First-principles data

According to r2SCAN on r2SCAN+rVV10 geometries, a surface Ga atom (bonded to 3 O, and to N of the adsorbate; 0.1 Å below the adsorbate-free surface's top heavy atom) beside the adsorbed product of the step SiMe3(NMe2) → SiMe3* + NMe2* on bare β-Ga2O3(010) (coverage 0.73 per nm²) (remark: the surface is metastable, as it has a lower form; the product may have lower forms) has a ground-state q_Bader(Ga) of 1.83 e and a Bader charge on Ga in the core-hole state, including the charge of the hole of 2.19 e.

According to r2SCAN on r2SCAN+rVV10 geometries, a surface Ga atom (bonded to 4 O, and to C of the adsorbate; 1.6 Å below the adsorbate-free surface's top heavy atom) beside intact adsorbed (3-dimethylaminopropyl)dimethylindium on bare, unpassivated amorphous InGaZnO₄ (adsorbed at a surface density of 0.86 × 10¹⁴ per cm²) (remark: one small patch, and a learned potential made the glass; partly dissociated, with a bond stretched by over 18%; at best metastable, as a reacted form is lower) has a ground-state q_Bader(Ga) of 1.72 e and a Bader charge on Ga in the core-hole state, including the charge of the hole of 2.05 e.

According to r2SCAN, a pair made of N-site As and N-site As in wurtzite gallium nitride (charge state +2) has a ⟨q_Bader⟩ over 2 Ga atoms at 3.6 Å from the defect centre of 1.47 e, a ⟨q_Bader⟩ over 2 N atoms at 3.7 Å from the defect centre of -1.60 e and a ⟨q_Bader⟩ over 2 N atoms at 4.7 Å from the defect centre of -1.58 e.

At the r2SCAN level, a pair made of a Ga monovacancy and Ga-site B in zincblende gallium arsenide (No. 216) (charge -3, atom: Ga with 4 As at 2.42 to 2.49 Å, 3.9 Å from the defect) shows a Ga Bader charge q (ground state) of 0.62 e and a defect-induced change in the Bader charge on gallium of -0.05 e.